In2CO (space group P3m1) was studied in MACE-MPA-0 (machine-learned potential), where its atomic volume equals 16.8 Å³ per atom. Within DFT (PBE), tetragonal Ni<sub>2</sub>Mn (space group I4/mmm) is found to have an atomic volume of 11.8 Å³ per atom. orthorhombic Sc<sub>4</sub>YN<sub>5</sub> (space group Immm) was studied in DFT (PBE), where its atomic volume equals 12.2 Å³ per atom. Within PET-MAD-S 1.6 (machine-learned potential), monoclinic ordered Sb<sub>2</sub>Se<sub>0.5</sub>Te<sub>2.5</sub> (space group C2/m) is found to have an atomic volume of 33.2 Å³ per atom.